r2SCAN+rVV10 predicts that Mn2Fe2HfZrSi4 (No. 21) (under +3.6% shear between [010] and [001]) has a net moment of 0.97 μB/atom.
GFN1-xTB (tight binding) predicts that SnSi7 (I-42m) (-1% biaxial strain in the (001) plane) has a volume of 22.7 Å³/atom.